Computed values

Task: estimate the MACE-MPA-0 (machine-learned potential) result for a (100) slab of orthorhombic C₄NiSc₃ [Immm] (thickness t = 3.4 Å).
Answer: surface energy 1.7 J/m^2